DFT results

* monoclinic calcium squarate (CaC4O4) (space group No. 12): r2SCAN meta-GGA density 2.12 g/cm³, E_hull (compound itself excluded from the hull) 353 meV atom⁻¹, cohesive energy Ec 6.10 eV/atom
* hexagonal Zr2B2S (space group No. 187): r2SCAN meta-GGA density 5.97 g/cm³, E_hull (compound itself excluded from the hull) 27 meV atom⁻¹, cohesive energy Ec 6.70 eV/atom, density of states at the Fermi level 0.13 per eV per atom